Calculated properties

Q: What does r²SCAN give for the H_i–V_O complex in cubic scandia (No. 206) (defect charge 0, C1 point symmetry) (remark: the H fills the vacancy)?
A: The mean distance from H to 2 Sc neighbours (for the defect's H) is 2.105 Å and the net spin moment is 1 μB.